Task: estimate the r2SCAN+rVV10 result for HfO2:(Y,Nb) in the polar Pca2₁ phase, on 6.25% and 6.25% of cation sites respectively ((001) film, biaxial strain ε = +2%, one quasi-random cation arrangement in a Hf28Y2Nb2O64 cell).
Answer: Q_Bader(Y), mean 2.26 e, Q_Bader(Hf), mean 2.73 e, Q_Bader(Nb), mean 2.87 e and Q_Bader(O), mean -1.36 e

Task: estimate the r2SCAN+rVV10 result for P42/nmc Hf0.5Zr0.5O2 containing 6.25 cation% Y, 3.12 cation% Ge and compensating vacancies on 1.56% of O sites (stress-free, Zr15Hf14Y2GeO63 SQS supercell, one configuration).
Answer: Q_Bader(Y), mean 2.27 e, Q_Bader(Hf), mean 2.74 e, Q_Bader(Zr), mean 2.69 e, Q_Bader(Ge), mean 2.50 e and Q_Bader(O), mean -1.36 e

Task: estimate the r2SCAN+rVV10 result for Y-doped tetragonal (P42/nmc) HfO2 with Y on 6.25% of cation sites and compensating vacancies on 1.56% of O sites (on a (001) polar-phase template at -3% epitaxial strain, in its own energetically favored orientation, one Hf30Y2O63 quasirandom configuration).
Answer: Q_Bader(Y), mean 2.25 e, Q_Bader(Hf), mean 2.73 e and Q_Bader(O), mean -1.37 e

Q: What does r2SCAN+rVV10 give for antipolar orthorhombic (Pbca) ZrO2 with Y on 3.12% of the cation sites, Sc on 3.12% of the cation sites and compensating vacancies on 1.56% of the O sites (stress-free, one quasi-random Zr30YScO63 cell)?
A: The Q_Bader(Y), mean is 2.25 e, the Q_Bader(Zr), mean is 2.69 e, the Q_Bader(Sc), mean is 2.09 e and the Q_Bader(O), mean is -1.35 e.

Q: What does r2SCAN+rVV10 give for (Y, Mo)-codoped t-ZrO2 (P42/nmc) with dopants on 12.5% and 6.25% of cation sites, respectively (stress-free, Zr26Y4Mo2O64 SQS supercell, one configuration) (remark: the tetragonal cell is distorted, and is tetragonal only on average)?
A: The Q_Bader(Y), mean is 2.26 e, the Q_Bader(Zr), mean is 2.70 e, the Q_Bader(Mo), mean is 2.83 e and the Q_Bader(O), mean is -1.33 e.